Computed values

hexagonal AuPt2Mg3La3 (P-62m) / r2SCAN / shear modulus 25.9 GPa / Young's modulus 69.3 GPa / Poisson ratio 0.34 / density 8.28 g/cm³ / hydrostatic bulk modulus 71.5 GPa / universal anisotropy index 0.20